Calculated properties

| crystal | case | method | remark | isotropic ¹⁷O hyperfine coupling [MHz] | principal ¹⁷O hyperfine value (smallest in size) [MHz] | principal ¹⁷O hyperfine value (middle in size) [MHz] | principal ¹⁷O hyperfine value (largest in size) [MHz] |
|---|---|---|---|---|---|---|---|
| amorphous InGaZnO4 (cooled at 270 K/ps) | O atom (neighbours Zn at 1.88 Å (which has 3 O), In at 2.04 Å (3 O), In at 2.08 Å (5 O); 2.81 Å from the defect) at an O vacancy holding one H (charge 0; as H on metal; the missing O was bonded to 1 In, 1 Ga and 2 Zn; nearest metals Ga at 1.9 Å, Zn at 2.4 Å, Zn at 2.5 Å, In at 2.9 Å and Ga at 3.4 Å) | r2SCAN | not checked against measurements; a learned potential made the glass; this form is never the stable one in HSE06 | -30.8 | -20.6 | -21.0 | -50.9 |